Computed values

amorphous In-Ga-Zn-O (In:Ga:Zn = 1:4:1), metal atom (of those within 4 Å) whose 1s level changes most at interstitial H (charge +1); r2SCAN (remark: such values missed their lab check; a learned potential made the glass; some sites include a lasting rearrangement of the glass); size of the quadrupole coupling C_Q of ⁷¹Ga (highest of 24 sites where that is Ga): 38.1 MHz; scatter (1σ) of the size of the quadrupole coupling C_Q of ⁷¹Ga (over 24 sites where that is Ga): 6.0 MHz; size of the quadrupole coupling C_Q of ⁷¹Ga (mean over the 15 sites where it's bonded to 4 O): 18.7 MHz; size of the quadrupole coupling C_Q of ⁷¹Ga (mean over the 9 sites where it's bonded to 5 O): 20.3 MHz